formula	symmetry	method	result
monoclinic NaHgAlCl4	P21/m	r²SCAN+rVV10 shifted to the HSE06 gap	long-wavelength refractive index 1.74; electronic part of the relative permittivity (εel) 3.04; refractive index n (λ = 589 nm) 1.79; birefringence Δn at long wavelengths 0.027; birefringence at a wavelength of 589 nm 0.040; Abbe coefficient 23
Na2PdBr5	Cmcm	r²SCAN+rVV10	calculated band gap 0.00 eV
CoPtS4	P2/m	r²SCAN+rVV10	Bader partial charge averaged over Co sites 0.78 e; Bader partial charge averaged over Pt sites 0.50 e; Bader partial charge averaged over S sites -0.32 e
monoclinic CuBSe2	C2/m	r²SCAN	smallest boron–boron separation d_min 1.67 Å; closest B–Se contact distance 2.06 Å; closest Cu–Se contact distance 2.38 Å